Calculated properties

When Au in Fm-3m (pure shear stress on the (110) plane in the [1-10] direction) is calculated with RPBE (remark: not checked against measurements; so low a stress is rough, and there may be a later peak), the critical engineering shear strain at the stress peak is 14 %.
When the gas-phase dissociative ionization e⁻ + AlCl2(StBu) → AlCl(StBu) + Cl⁺ + 2 e⁻ is calculated with PBE0-D3(BJ)//ωB97X-D3(BJ) (remark: not checked against measurements), the E<sub>th</sub> (thermochemical, 0 K) is 17.82 eV.
When an O atom (in CH3O2; bonded to H and C) of reacted HCOOH (turned into CH3O2 (with H from the slab, on Si)) on Si0.5Ge0.5(100)-(2×1), with one H on each dimer atom (coverage 0.82 per nm²) is calculated with r²SCAN ΔSCF on r²SCAN+rVV10 geometries (remark: one random arrangement of the alloy; other products may be lower), the O 1s binding energy (referenced to the vacuum level of the adsorbate-free surface, calibrated to one measured line) is 537.45 eV.
When a surface N atom (bonded to 3 Al, and to In of the adsorbate; level with the adsorbate-free surface's top heavy atom; one of 2 alike) beside intact adsorbed InMe3 on clean AlN(10-10) slab (adsorbed at an areal density of 1.08/nm²) is calculated with r²SCAN+rVV10 (remark: partly dissociated, with a bond stretched by over 18%; at best metastable, as a reacted form is lower), the shortest N–Al bond length is 1.81 Å, the maximum N–Al bond length is 1.92 Å and the N(surface)-In(adsorbate) bond distance is 2.33 Å.
When *SiH<sub>2</sub>F<sub>2</sub> → *SiHF<sub>2</sub> + *H over Ir(111) is calculated with rev-vdW-DF2 (remark: this method missed its lab check; it probably has a faster way to split; no saddle, as the path falls straight to the products; a reactant or product has no intact minimum), the highest energy on the proposed pathway, relative to the vapour-phase reactant is -1.27 eV.
We ran LDA on monoclinic ZrO<sub>2</sub>, space group P21/c, with Ti substituted on 12.5% of the cation sublattice (coherent with the (001) plane of the polar phase at 0% biaxial strain, in its own most stable orientation, one SQS supercell (Zr<sub>28</sub>Ti<sub>4</sub>O<sub>64</sub>)) (remark: not checked against measurements) and found that its shortest pseudocubic lattice parameter is 4.971 Å, its b<sub>pc</sub> (a<sub>pc</sub> ≤ b<sub>pc</sub> ≤ c<sub>pc</sub>) is 5.186 Å and its longest pseudocubic lattice constant is 5.197 Å.
We ran transition-state theory with Eckart tunneling on PBE0-D3(BJ)//ωB97X-D3(BJ) on the gas-phase ligand exchange Ir(acac)(cod) + SiH2Cl2 → Ir(cod)Cl + SiH2ClOC(CH3)(CHC(CH3)(O)) (acac: acetylacetonate, cod: 1,5-cyclooctadiene) (remark: not checked against measurements) and found that its log₁₀ of the rate coefficient in cm³ molecule⁻¹ s⁻¹ at 100 °C in the high-pressure limit is -24.7, its log₁₀ of the rate coefficient in cm³ molecule⁻¹ s⁻¹ at 200 °C in the high-pressure limit is -22.8, its log₁₀ of the rate coefficient in cm³ molecule⁻¹ s⁻¹ at 300 °C in the high-pressure limit is -21.6 and its log₁₀ of the rate coefficient in cm³ molecule⁻¹ s⁻¹ at 400 °C in the high-pressure limit is -20.7.
We ran transition-state theory on HSE06-D3(BJ)//r²SCAN+rVV10 on the reaction [C5H13O2Si]* + Mo(cht)(CO)3 → [C5H13O2Si]Mo(cht)(CO)2* + CO (Mo(cht)(CO)3 = tricarbonyl(cycloheptatriene)molybdenum) at a full inhibitor layer of trimethoxy(propyl)silane (bound by Si(nPr)(OMe)3 + H* → SiC5H13O2* + CH4O; 2.8 per nm²), less one molecule per cell, on amorphous SiO<sub>2</sub> surface bearing 4.1 OH groups per nm² (in-plane cell area 1.45 nm², pressure of the gas 10 Pa) (remark: not checked against measurements; from a constrained structure, not a true saddle; one patch of a glass that a learned potential made; the constraint may raise the top; the slab has a lower form; with estimated vibrations) and found that its log10 of the net turnover frequency in s⁻¹ at 150 °C, neglecting competing reactions is -16.3, its log10 of the net turnover frequency in s⁻¹ at 250 °C, neglecting competing reactions is -13.4 and its log10 of the net turnover frequency in s⁻¹ at 350 °C, neglecting competing reactions is -11.5.
We ran optB88-vdW//rev-vdW-DF2 on the reaction TiCl<sub>2</sub>* + H* → TiCl* + HCl* on the N/Ti-terminated TiN(100) surface (remark: the same calculation in rev-vdW-DF2 missed its lab check; the saddle is only one stage's, and another may be higher; freeing the products takes more than this barrier; DFT didn't follow the whole path; a reactant or product has no intact minimum) and found that its activation energy E<sub>a</sub> (reference: reactants adsorbed separately) is 2.82 eV.
We ran optB88-vdW//rev-vdW-DF2 on the splitting of surface-bound CH<sub>3</sub>CH(CH<sub>3</sub>)OH into surface-bound CH<sub>3</sub>CH(CH<sub>3</sub>)O and H on the ruthenium (0001) surface already carrying 1.9 ethylcyclopentadienyl ligands per square nanometer (cell cross-section 1.59 nm^2) (remark: the same calculation in rev-vdW-DF2 missed its lab check on clean surfaces' barriers) and found that its activation barrier relative to the adsorbed reactant is 0.53 eV.
We ran r²SCAN on r²SCAN+rVV10 geometries on Ta-doped 2H-MoTe<sub>2</sub> (P63/mmc, 12.5% of Mo sites substituted, 1.6×10²¹ cm⁻³) (layered bulk, periodic dopants (q = 0), undoped r2SCAN+rVV10 cell, w/o SOC) (remark: not checked against measurements; the band is ill-defined at some k-points) and found that its v<sub>doped</sub>/v<sub>undoped</sub> (band velocity at the Fermi surface, supercell folding corrected) is 0.94, its band-unfolding weight on the Fermi surface is 71 %, its Ta band character at E<sub>F</sub> is 11 % and its pre-doping band weight on the replaced atom at E<sub>F</sub> is 10 %.
We ran ωB97M(2)//PBE0-D3(BJ) on the gas-phase reaction Zr(NHtBu)(NMe2)3 → Zr(NH2)(NMe2)3 + Me2C=CH2 (remark: not checked against measurements) and found that its ΔH<sub>rxn</sub> at 298 K is 73.9 kJ/mol.
We ran PBEsol on r²SCAN geometries on one excess Mo atom in amorphous carbon hydrogenated to 36 at.% H (q = 0, average of the lowest-energy sites of the cells) (remark: not checked against measurements; the glass is a bond-switching model; an electronic state is unsure) and found that its heat of solution relative to bulk Mo is 2.21 eV and its solution energy relative to an isolated Mo atom is -4.91 eV.
We ran r²SCAN+rVV10 on monoclinic (P21/c) ZrO2 with Gd on 6.25% of the cation sites and Nb on 6.25% of the cation sites (stress-free, one quasi-random Zr28Gd2Nb2O64 cell) (remark: not checked against measurements) and found that its ΔE vs. Pca2_1 is -24.8 meV per formula unit.
When an O atom (bonded to 1 In, 1 Ga and 2 Zn at 1.90 to 2.12 Å) in non-crystalline In–Ga–Zn oxide with [In]:[Ga]:[Zn] = 2:1:3 (defect-free, melt-quenched sample 2) is calculated with HSE06 on r²SCAN geometries (remark: such values missed their lab check; a learned potential made the glass), the NQCC C_Q for ¹⁷O is -3.40 MHz.
When Cu in Fm-3m (under a constant hydrostatic pressure of 8 GPa, in tension along [100], other stresses relaxed, stress and strain counted from the hydrostatic state) is calculated with r2SCAN, the transverse strain ε_[010] under an applied tensile strain of 1% is -0.4 %, the transverse strain ε_[010] under an applied tensile strain of 2.5% is -1.0 %, the transverse strain ε_[010] under an applied tensile strain of 5% is -1.9 % and the transverse strain ε_[010] under an applied tensile strain of 7.5% is -2.7 %.
When amidinate ligand transfer to the Ni(111) surface (AlH(Me-amd)* → AlH* + Me-amd*) (Me-amd: N,N'-dimethylacetamidinate) is calculated with harmonic transition-state theory on optB88-vdW//rev-vdW-DF2 (remark: the same calculation in rev-vdW-DF2 missed its lab check on barriers), the log10 k<sub>f</sub>(200 °C) in s⁻¹ is 9.9, the log10 k<sub>f</sub>(300 °C) in s⁻¹ is 10.7, the log10 k<sub>f</sub>(400 °C) in s⁻¹ is 11.2 and the log10 of the reverse rate coefficient in s⁻¹ per surface site at 300 °C, for unit coverages of the reacting species is 11.8.
We ran ωB97M-V//PBE0-D3(BJ) on the gas-phase reaction Ge(NMe2)4 + HF → GeF(NMe2)3 + HNMe2 (remark: not checked against measurements) and found that its ΔH<sub>rxn</sub> at 298 K is -59.2 kJ/mol, its Gibbs free energy of reaction at 298 K and 1 bar is -75 kJ/mol, its Gibbs free energy of reaction at 500 K and 1 bar is -85 kJ/mol and its Gibbs free energy of reaction at 700 K and 1 bar is -95 kJ/mol.
We ran HSE06 on monoclinic HfO<sub>2</sub>, space group P21/c, with Ge substituted on 25% of the cation sublattice (relaxed lattice parameters and positions (zero stress), one Hf<sub>24</sub>Ge<sub>8</sub>O<sub>64</sub> SQS, no configurational averaging) (remark: the monoclinic phase is strongly distorted) and found that its orientationally averaged static dielectric constant, clamped cell is 19.9, its lowest principal static κ at fixed strain is 15.0, its intermediate principal component of the static permittivity tensor (clamped) is 19.7 and its largest principal low-frequency dielectric constant, clamped (fixed strain) is 25.0.
When a free-standing (001) film of 6 cation layers cut from polar orthorhombic (Pca21) Hf0.5Zr0.5O2 (polar axis c, Hf and Zr in alternate planes, with 1 × (F⁻ added on the positive face and H⁺ added on the negative face) per 26 Å² cell) is calculated with r²SCAN+rVV10 (remark: not checked against measurements; sensitive to the arrangement of H; the k-mesh can miss a band edge), the electron affinity E<sub>vac</sub> − E<sub>C</sub> (bulk E<sub>C</sub>, surface with positive bound polarization charge) is 2.16 eV and the bulk-referenced electron affinity (negative polarization face) is 2.17 eV.
When an O atom (bonded to 4 Hf at 2.18 to 2.33 Å; 2.2 Å from the defect's centre; 4.6 Å into the amorphous HfO2 from the electrode's outer plane) at an O vacancy (3.3 Å into the amorphous HfO2 from the electrode's outer plane) in a stack of Ru(0001)/amorphous HfO<sub>2</sub>/Ru(0001) stack is calculated with LAK ΔSCF on r²SCAN geometries (remark: atoms' shifts narrowly missed their lab check; one small model of the interface; the stack has a lower, rebuilt form; the oxide's binding energies are probably too high), the O 1s core-electron binding energy (CEBE) from the Fermi level, with one-line calibration to experiment is 531.08 eV.
When the reaction RuO3(OH)* + H2 → RuHO3* + H2O on Cu2O(100) with 5.6 bridging OH per nm² (a model of copper's native oxide), carrying the product of O-H* + RuO4 → O-RuO3(OH)* (simulation cell cross-section 1.43 nm²) is calculated with rev-vdW-DF2//r²SCAN+rVV10 (remark: not checked against measurements; the precursor's own reaction is doubtful), the net reaction energy with reactants and products at infinite separation is 0.03 eV.
When polar orthorhombic ZrO<sub>2</sub> containing Ge on 6.25% of cation sites and uncompensated V_O on 1.56% of O sites (σ = 0, Zr<sub>30</sub>Ge<sub>2</sub>O<sub>63</sub> SQS (one configuration), monodomain, direction 1 = longest axis, direction 3 = +P defined from the fluorite structure) is calculated with LDA (remark: not checked against measurements), the piezoelectric coefficient e<sub>33</sub> is -1.89 C/m2, the piezoelectric coefficient e<sub>31</sub> is -1.16 C/m2, the piezoelectric coefficient e<sub>32</sub> is -1.74 C/m2, the piezoelectric coefficient e<sub>15</sub> is -0.52 C/m2 and the piezoelectric coefficient e<sub>24</sub> is 0.95 C/m2.
We ran ωB97M-V//ωB97X-D3(BJ) on gaseous SnH2(OMe) (name: dihydrido(methoxo)tin) and found that its Sn 5p contribution to the orbital occupied by the extra electron at the optimized anion geometry is 60 %, its Sn 5s contribution to the orbital occupied by the extra electron at the optimized anion geometry is 22 %, its H 1s contribution to the orbital occupied by the extra electron at the optimized anion geometry is 15 % and its root-mean-square radius of the excess electron's orbital at the optimized anion geometry is 1.9 Å.
When the aqueous cleavage of the B-N bond of B(NH2)(OH)-NHB(NH2)2 (a cluster model of boron nitride) by HF with H3O⁺ (associative reaction path, 1 M etchant as a preformed complex, 3 added explicit waters) is calculated with ωB97M-V/SMD//B3LYP-D4 (remark: this method missed its lab check; no saddle was found, so a constrained structure stands in for it), the Gibbs energy ΔG of the B–N bond-breaking transition state TS3 at 25 °C referenced to infinitely separated reactants is -16.2 kJ/mol.
When gaseous Rh(allyl)(CO)3 (name: (allyl)tricarbonylrhodium) is calculated with ωB97M-V//ωB97X-D3(BJ) (remark: not checked against measurements), the vertical ionisation energy (VIE) is 7.93 eV, the adiabatic ionization energy (AIE) is 7.28 eV, the adiabatic electron affinity (anion optimises to a rearranged structure) is 0.54 eV and the vertical detachment energy (VDE) of the structurally rearranged anion is 1.57 eV.
When intermetallic LaPt<sub>4</sub>In in F-43m (r2SCAN lattice parameters and atomic positions) is calculated with PBEsol, the G/A (ballistic) across (001) is 0.391 ×10¹⁵ S/m², the G/A (ballistic) across (110) is 0.397 ×10¹⁵ S/m² and the G/A (ballistic) across (111) is 0.389 ×10¹⁵ S/m².
We ran detailed balance with unit sticking on rev-vdW-DF2 on the CH<sub>3</sub>CN adsorbate on the Ni/Si-terminated NiSi(111) facet (remark: this method missed its lab check on binding energies) and found that its common logarithm of the desorption rate coefficient k<sub>des</sub> in s⁻¹ at 200 °C is -1.7, its common logarithm of the desorption rate coefficient k<sub>des</sub> in s⁻¹ at 300 °C is 1.7 and its common logarithm of the desorption rate coefficient k<sub>des</sub> in s⁻¹ at 400 °C is 4.1.
When a freestanding HfO<sub>2</sub> membrane with (100) faces and 8 cation layers, derived from the tetragonal P42/nmc polymorph (indexing cell 3.6 Å × 3.6 Å × 5.2 Å, HF uptake of 1 per 37 Å² per side) is calculated with r²SCAN+rVV10 (remark: not checked against measurements; it may have no barrier to the lower form; only metastable), the magnitude of the in-plane cation–anion polar displacement at the film center is 0.032 Å and the magnitude of the relative cation–anion displacement along the surface normal in the middle of the slab is 0.000 Å.
When interstitial O in amorphous In-Ga-Zn oxide (In:Ga:Zn = 1:2:1) (at a site where it rests at charge 0 as a peroxide ion, with O bonded to Ga at 1.91 Å, Zn at 1.94 Å, and O bonded to Ga at 1.87 Å, Fermi level at the conduction band minimum, against ½O2) is calculated with HSE06 (remark: a learned potential made the glass; not checked against measurements, and a related check on crystals missed; a single hole may be bound too weakly; one site in one model), the energy required to form the defect in charge state -1 is 0.08 eV.
We ran optB88-vdW//rev-vdW-DF2 on the reaction CH3CH* → CH2CH* + H* on Al/Sc-terminated Al3Sc(111) (remark: not checked against measurements) and found that its reaction energy with each species adsorbed separately is 0.53 eV.
We ran ωB97M-V//ωB97X-D3(BJ) on the gas-phase ion-pair formation e⁻ + ZrCl3(OSiMe3) → ZrCl3⁻ + OSiMe3⁺ (rearranged) + e⁻ (remark: not checked against measurements; a ground state's spin is unsure) and found that its E<sub>th</sub> (thermochemical, 0 K) is 10.29 eV.